At the DFT-PBEsol level, adsorbed atomic B on the (110) surface of Mo [Im-3m] (unreconstructed, with the step along [1-11], on the vicinal (5 4 -1) surface with terraces 11.5 Å wide, one B per 8.1 Å of step, with B at the step, bonded to 2 Mo of the step's foot, 1 Mo of the terrace and 1 Mo of the step's edge) (remark: converged only to about 0.04 eV) shows a change in the work function from the clean surface's of 0.08 eV.
According to r2SCAN+rVV10, wurtzite ZnO(0001) sandwiched between short-circuited Ti(0001) electrodes (8 cation planes thick, hcp Ti strained to fit the film, single domain) (remark: not checked against measurements) has a lower principal strain of the electrode to fit the film (positive if tensile) of -4.5 % and a higher principal strain of the electrode to fit the film (positive if tensile) of -4.5 %.
At the DFT-r2SCAN level, an O atom (bonded to 1 In and 2 Ga; 2.60 Å from the defect) at an O vacancy with one H 4.3 Å away (charge -1; as H on metal; the missing O was bonded to 2 In and 1 Ga; the metals nearest to the vacant site are In at 1.8 Å, In at 2.0 Å, In at 2.2 Å, In at 2.3 Å and In at 3.8 Å) in a-InGaO (In:Ga = 2:1) (remark: not checked against measurements; a learned potential made the glass; it may ionize in a larger cell; metals trap two of the electrons, and in HSE06 such forms are almost never as stable as charge +1; without the cell's charged background, about 0.2 eV higher per unit of positive charge; with the core hole its sign may differ) shows an initial-state O 1s binding-energy shift (relative to its element's mean in the defect-free film) of 0.15 eV and an initial-state O 1s binding-energy shift (relative to the same atom without the defect) of -0.05 eV.
According to PBEsol on HSE06 geometries, the B–Li complex (B_Si–Li_i) in α-quartz silicon dioxide (+1 charge state, S = 1/2, symmetry close to C1) has a net spin on all the B atoms of 0.00 electrons, a net spin on all the Li atoms of 0.00 electrons, a net spin on all the O atoms of 1.01 electrons and a net spin on all the Si atoms of -0.01 electrons.
According to r2SCAN+rVV10, the band of the wag of SiH2 bonded to C and Si (mixed with the umbrella of SiH3 bonded to Si; one mode per cell) at the reacting site after the step Si2H6(g) → Si2H5* + H* (at the two atoms of one dimer (bare Si and bare C)) on bare Si(001)-2×1 (slab model with a cell area of 2.4 nm²) (remark: the product may have lower forms) has a harmonic wavenumber of 744 cm-1.
According to rev-vdW-DF2, a bilayer of GaSe-type GaInS2 (S-Ga-In-S from the bottom) on GaSe-type GaInS2 (S-In-Ga-S from the bottom) in AbbA BccB stacking (sites lettered from the bottom, anions in capitals) (remark: not checked against measurements) has a valence band maximum relative to the vacuum above of -6.442 eV and a conduction band minimum relative to the vacuum above of -5.012 eV.
According to PBEsol ΔSCF on r2SCAN+rVV10 geometries, an O atom (in C10H14IrO4; bonded to C and Ir; one of 3 alike) of the adsorbed product of the step O-H* + Ir(acac)3 → O-Ir(acac)2* + Hacac on hydroxylated monoclinic HfO2(-111), with 2.3 terminal OH and 2.3 bridging OH per nm² (coverage 0.76 per nm²) (remark: not checked against measurements; the product may have lower forms) has a core-level O 1s binding-energy shift (relative to O bonded to C and Ir in gaseous Ir(acac)3) of 0.21 eV.
At the r2SCAN molecular dynamics level, the recoil ejection of Ge from the surface of bare Ge(111), with adatoms and rest atoms (2×2) (Ge PKA (outermost, 4 Ge–Ge bonds to the surface), E_PKA = 5.939 eV at 0° to the outward normal, 1.66 nm² cell, 0 K, 1 trajectory) shows a gain in potential energy (at 14.58 fs) of 0.90 eV, a gain in potential energy (at 27.55 fs) of 2.01 eV, a gain in potential energy (at 46.01 fs) of 3.20 eV, a gain in potential energy (at 69.19 fs) of 4.00 eV, a gain in potential energy (at 93.47 fs) of 4.39 eV and a gain in potential energy (at 128.84 fs) of 4.66 eV.
According to binary-encounter-Bethe (BEB) theory on G0W0 levels//ωB97X-D3(BJ), gaseous CHBr (name: bromomethylene) (remark: not checked against measurements; a ground state's spin is unsure) has a total electron-impact ionization cross section at 10 eV of 0.0547 Å², a total electron-impact ionization cross section at 12 eV of 0.361 Å², a total electron-impact ionization cross section at 15 eV of 1.27 Å², a total electron-impact ionization cross section at 20 eV of 2.89 Å², a total electron-impact ionization cross section at 30 eV of 4.96 Å² and a total electron-impact ionization cross section at 50 eV of 6.46 Å².
At the harmonic transition-state theory on RPBE//rev-vdW-DF2 level, the reaction Al(C2H5)3* → Al(C2H5)2* + C2H5* on Al-terminated Al3Ta(110) precovered with 17.9 Ta per nm² (1.4 nm² cell) (remark: an adsorbed state may be short-lived; it may split as it lands; no saddle, as the path falls straight to the products; may be too fast, as any rise to the separated fragments isn't counted) shows a log10 of the forward rate constant in s⁻¹ (200 °C) of 13.0, a log10 of the forward rate constant in s⁻¹ (300 °C) of 13.1 and a log10 of the forward rate constant in s⁻¹ (400 °C) of 13.1.
At the r2SCAN on r2SCAN+rVV10 geometries level, a free-standing (-111) film of 3 cation layers cut from monoclinic (P21/c) Hf0.5Zr0.5O2 (Hf and Zr in alternate planes, with 4 × (O replaced by 2 F) on each face per 44 Å² cell) (remark: not checked against measurements) shows a magnitude of the difference between its faces' vacuum levels of 0.04 eV.
According to PBEsol on rescaled r2SCAN geometries, the Ni_Cu–F_Cu defect pair in Cu (copper) [Fm-3m, no. 225] (108-site cell, d_pair = 2.09 Å, site-to-site distance 2.53 Å, 4 host neighbors in common) (remark: the same calculation in r2SCAN missed its lab check on indium's pairs in Cu and Ag) has a binding energy (positive if they attract) of -0.131 eV.